Computed values

| Formula | Symmetry | Functional | G-modulus [GPa] | E-modulus [GPa] |
|---|---|---|---|---|
| orthorhombic GeS | Pnma, orthorhombic | r2SCAN+D4 | 25 | 58 |
| Ti6NbV7S26 | P-3 | DFT-r2SCAN | 30 | 73 |
| Ta2Fe3Co4Pd9 | P4/mmm, tetragonal | DFT-r2SCAN | 78 | 206 |
| YZrWOs3 | P63mc, hexagonal | DFT-r2SCAN | 63 | 172 |
| ThCr2Si2-type BaRu2As2 | - | DFT-r2SCAN | 42 | 108 |
| NaTh2S3 | P-3m1 | DFT-r2SCAN | 31 | 79 |
| Ti7SnO16 | P21/m | DFT-r2SCAN | 59 | 160 |
| double perovskite La2MgIrO6 | - | DFT-r2SCAN | 66 | 174 |
| Ni2TiSi2O8 | P21, monoclinic | r2SCAN+U | 73 | 184 |
| InGaS2 | R3m | r2SCAN+rVV10 | 20 | 49 |
| Ba16GdSc15O40 | Pm, monoclinic | DFT-r2SCAN | 51 | 133 |
| BaSc2OsGe | P4/nmm, tetragonal | DFT-r2SCAN | 33 | 83 |
| Sr2NiF6 | P21/c, monoclinic | r2SCAN+U+rVV10 | 41 | 107 |
| MgCdTe2 | I-42d, tetragonal | DFT-r2SCAN | 14 | 37 |
| In4PbBi3 | I4/mcm, tetragonal | r2SCAN+rVV10 | 13 | 35 |
| Y2Cu5Be2Al3 | Pmmn, orthorhombic | DFT-r2SCAN | 70 | 175 |
| NaNd2FeO6 | P21, monoclinic | r2SCAN+U | 31 | 86 |
| Li5Ba6Cu5MgGe4Si2S24 | P1 | DFT-r2SCAN | 27 | 68 |
| NaHg2 | P6/mmm | DFT-r2SCAN | 12 | 31 |
| SrLa2Ga2O7 | I4/mmm, tetragonal | DFT-r2SCAN | 81 | 210 |
| Li3ScAl2C3 | Imm2, orthorhombic | DFT-r2SCAN | 97 | 231 |
| Pb8Cr7PoO32 | P1, triclinic | DFT-r2SCAN | 19 | 50 |
| LuScO3 | P-1, triclinic | DFT-r2SCAN | 77 | 200 |
| Cs2PtSn3 | P-62m, hexagonal | r2SCAN+rVV10 | 6 | 16 |
| K2FeAlO4 | Pca21, orthorhombic | r2SCAN+U | 32 | 83 |
| Zr3Cu4Sn4 | I-42m | DFT-r2SCAN | 56 | 141 |
| Sc2Hf3N5 | I4/mmm, tetragonal | DFT-r2SCAN | 183 | 444 |
| InGaN2 | Pmc21, orthorhombic | r2SCAN+rVV10 | 77 | 201 |
| TlTaO3 | Pm-3m, cubic | DFT-r2SCAN | 117 | 296 |
| RhAuIn3 | P3m1 | DFT-r2SCAN | 42 | 112 |
| Ac6AsS5 | P63/mmc, hexagonal | DFT-r2SCAN | 36 | 93 |
| NiPd3Ge4 | P21/m, monoclinic | DFT-r2SCAN | 55 | 147 |